surface decomposition of SiHCH3* to SiCH3* + H* on the Si termination of NbSi2(10-12) | optB88-vdW//rev-vdW-DF2 (remark: not checked against measurements) | reaction energy (each species adsorbed separately): -0.35 eV
the reaction Al(Me-amd)(C2H5)2* → Al(Me-amd)(C2H5)* + C2H5* on Al/Rh-terminated RhAl(110), Me-amd: N,N'-dimethylacetamidinate | rev-vdW-DF2 (remark: this method puts whole depositions too far uphill) | reaction energy (each species adsorbed separately): -0.31 eV
Si(100)-(2×1):H with one H per dimer atom, reaction Si-H* + Hf(MeCp)2Me(OMe) → Si-Hf(MeCp)2(OMe)* + CH4 (Hf(MeCp)2Me(OMe) = methoxo(methyl)bis(methylcyclopentadienyl)hafnium), 1.18 nm² supercell | rev-vdW-DF2//r2SCAN+rVV10 (remark: not checked against measurements; the gaseous product is hardly bound there) | reaction energy (from the separated reactants to the adsorbed products): -0.57 eV
bare Ru(0001), reaction [C4H9N]H* + HfCl4 → [C4H9N]HfCl3* + HCl at a full inhibitor layer of butylamine (bound by BuNH2 → C4H10N* + ½ H2; 2.5 per nm²), 1.57 nm² cell | r2SCAN+rVV10 (remark: not checked against measurements; the separated products may be too high) | reaction energy (from the separated reactants to the separated products): 1.38 eV